First-principles data

* cesium sodium cerium selenide CsNaCeSe$_{3}$ (space group P2$_{1}$/m): HSE theoretical min. direct gap 2.00 eV, theoretical band gap including spin-orbit coupling 1.71 eV, theoretical lowest direct bandgap including spin-orbit interaction 1.79 eV